First-principles data

gas-phase dissociative ionization e⁻ + Ru(cod) → Ru + cod⁺ + 2 e⁻, cod: 1,5-cyclooctadiene
functional: B2GP-PLYP-D3(BJ)//ωB97X-D3(BJ)
remark: not checked against measurements; an atom's spin-orbit lowering may be too small
0 K thermochemical threshold energy: 11.95 eV

dissociative electron attachment to gas-phase TiH4 yielding TiH3⁻ + H
functional: r2SCAN-D4//ωB97X-D3(BJ)
remark: not checked against measurements
0 K thermochemical threshold energy: 1.29 eV

gas-phase dissociative electron attachment e⁻ + MeCHO → CH2CHO + H⁻, parent molecule: acetaldehyde
functional: CCSD(T)//ωB97X-D3(BJ)
remark: not checked against measurements
0 K thermochemical threshold energy: 3.34 eV

the gas-phase ion-pair formation e⁻ + Ge(SH)2 → Ge(SH)⁺ + SH⁻ + e⁻
functional: CCSD(T)//ωB97X-D3(BJ)
remark: not checked against measurements
0 K thermochemical threshold energy: 8.33 eV

appearance of H⁺ from gaseous CHCl3 under electron impact (co-products: CCl3 + 2 e⁻)
functional: CCSD(T)//ωB97X-D3(BJ)
0 K thermochemical threshold energy: 17.57 eV

gas-phase dissociative ionization e⁻ + HfCpMe2 → HfMe2⁺ + Cp + 2 e⁻
functional: r2SCAN-D4//ωB97X-D3(BJ)
remark: not checked against measurements
0 K thermochemical threshold energy: 10.65 eV

gas-phase dissociative electron attachment e⁻ + SiF3(NMe2) → SiF3 + NMe2⁻
functional: B2GP-PLYP-D3(BJ)//ωB97X-D3(BJ)
remark: not checked against measurements
0 K thermochemical threshold energy: 4.04 eV

gas-phase ion-pair dissociation e⁻ + AsFCl → AsF⁺ + Cl⁻ + e⁻
functional: ωB97M-V//ωB97X-D3(BJ)
remark: not checked against measurements
0 K thermochemical threshold energy: 8.97 eV

gas-phase dissociative electron attachment e⁻ + BBr3(NCMe) → BBr2(NCMe) + Br⁻, NCMe: acetonitrile
functional: ωB97M-V//ωB97X-D3(BJ)
remark: not checked against measurements
0 K thermochemical threshold energy: -0.34 eV

the gas-phase ion-pair formation e⁻ + RuCpCl(CO) → RuCp(CO)⁺ + Cl⁻ + e⁻
functional: r2SCAN-D4//ωB97X-D3(BJ)
remark: not checked against measurements
0 K thermochemical threshold energy: 7.16 eV

gas-phase ion-pair formation e⁻ + SnEt4 → SnEt3⁺ + C2H5⁻ + e⁻
functional: ωB97M-V//ωB97X-D3(BJ)
remark: not checked against measurements
0 K thermochemical threshold energy: 9.12 eV

gas-phase dissociative electron attachment e⁻ + Te(tBu)F → TeF + tBu⁻
functional: PBE0-D3(BJ)//ωB97X-D3(BJ)
remark: not checked against measurements
0 K thermochemical threshold energy: 2.28 eV